Sr6In2O (strontium indium oxide) (Fm-3m), (210) face
functional: r²SCAN
surface energy: 0.55 J/m2